When CaNiRuGe2 (space group I-4m2) is calculated with DFT-r2SCAN, the atomic volume is 17 Å³/atom.
We ran revTPSS on hexagonal BrHIY (space group No. 186) (uniaxially strained by -1% along [0001]) and found that its calculated Eg^dir is 3.567 eV.
When cubic InNi2Sc (space group No. 225) is calculated with DFT-PBEsol, the lowest optical phonon frequency at Γ (imaginary shown as negative) is 124.9 cm^-1.
We ran optB88-vdW on rhombohedral Bi3SbSe6 (space group No. 160) (remark: without LO-TO splitting) and found that its highest Γ-point phonon frequency is 185 cm^-1.
When Mg2CdZnTe4 (space group P3m1) is calculated with PET-OMat-S (machine-learned potential) (remark: without LO-TO splitting), the highest Γ-point phonon frequency is 270 cm^-1.
When orthorhombic CHf2N3V2 (space group No. 25) is calculated with DFT-PBEsol, the magnetization M is 0.0 Bohr magnetons per atom.
We ran DFT-HSE06 on cubic InMgPtRh (space group No. 216) and found that its atomic volume is 16 Å³/atom.
When orthorhombic ordered KTa0.5Nb0.5O3 (space group No. 44) ((010) plane strained biaxially by -2%) is calculated with DFT-r2SCAN (remark: doubtful: the cell's symmetry or starting geometry may have kept it from a lower structure), the energy difference ΔE with respect to the unstrained lattice is 10.34 meV/atom and the avg. in-plane stress (+ = tension) is -7.495 GPa.
We ran GFN1-xTB (tight binding) on SiGe (space group R-3m) (+0.75% biaxial strain in the (0001) plane) and found that its atomic volume is 23 Å³/atom.
When cubic MoRhTaV (space group No. 216) is calculated with DFT (LDA), the atomic volume is 14 Å³/atom.
When NbNiCuIn (space group F-43m) is calculated with DFT-PBEsol, the atomic volume is 15 Å³/atom.
When Ba2ZnAsP (space group Ima2) is calculated with PET-MAD-S 1.6+D3(BJ) (machine-learned potential), the G_VRH is 14.94 GPa, the E_Hill is 40.43 GPa, the highest phonon frequency at q = 0 for the cell used in the calculation is 259.9 cm^-1, the alloy formation enthalpy from the Ibam parent compounds Ba2ZnAs2 and Ba2ZnP2 is 2.500 meV/atom, the isotropic Poisson ratio (VRH) is 0.353 and the longitudinal wave speed cL in a polycrystal is 3.576 km/s.
When tetragonal GaNbZr (space group No. 139) is calculated with DFT-r2SCAN, the electronic density of states near the Fermi level (within about 0.4 eV) is 0.743 states/eV per atom.
When CsK3Au2Sb2 (space group Pm) is calculated with DFT-PBEsol, the formation enthalpy is -0.5 eV per atom.
We ran DFT-r2SCAN on trigonal Al5GaN6 (space group No. 157) and found that its atomic volume is 11 Å³/atom.
When rhombohedral ordered In0.2Ga0.8P (space group No. 160) is calculated with DFT-HSE06, the calculated energy band gap is 2.0 eV.